Computed values

Compound & Symmetry & System & Functional & Remark & Result \\
\hline
Co2Al13Cd & No. 38 & ε_biax = -0.5% in the (001) plane & WC & - & cell volume per atom 16.1 Å^3/atom \\
SrGa2 & No. 191 & - & rev-vdW-DF2 & - & calculated energy gap 0.00 eV \\
ScBN2 & No. 25 & - & SevenNet-l3i5 (machine-learned potential) & doubtful: it includes the strain energy of another functional's geometry & formation energy -0.79 eV/atom \\
ordered Ga0.5Al0.5Bi & No. 26 & - & PBEsol & doubtful & DOS near EF (about ±0.2 eV) 0.050 states/eV per atom \\